First-principles data

| formula | space group | theory | remark | result |
|---|---|---|---|---|
| ordered LuCuSe₁.₅S₀.₅ | P2₁, No. 4 | r2SCAN+D4 | - | ρ 7.97 g/cm3; formation energy with respect to competing phases 50 meV atom⁻¹ |
| Ba2BiSbO6 | R-3 | DFT-PBE | - | theoretical band gap 1.80 eV |
| Cr₆PtSi | Pm3̄, No. 200 | DFT (r2SCAN) | - | highest magnetic moment on any atom 2.60 Bohr magnetons; μ0M 0.00 T; magnitude of the spin polarization at the Fermi level 0.0 %; FM stabilisation energy against the most favourable competing order -162 meV per magnetic atom |
| NaTlZn₂F₆ | Pmc2₁, No. 26 | DFT (r2SCAN) | - | ρ 6.00 g/cm3; formation energy with respect to competing phases 29 meV atom⁻¹; crystal binding energy relative to isolated atoms 3.67 eV/atom |
| LiScPtSi | F4̄3m, No. 216 | DFT (r2SCAN) | - | net magnetization 0.00 μB per atom |
| Sb₃O₂ClF₄ | P1̄, No. 2 | r2SCAN+rVV10 | - | enthalpy of formation -1.97 eV/atom |
| Lu₃Au₂Al₄ | P6̄2m, No. 189 | DFT (r2SCAN) | - | volume 20.0 Å3/atom |
| CeZrF₇ | P2₁, No. 4 | r2SCAN+U | the magnetic order is undecided | highest magnetic moment on any atom 0.94 Bohr magnetons; μ0M 0.08 T; FM stabilisation energy against the most favourable competing order 0.0 meV per magnetic atom |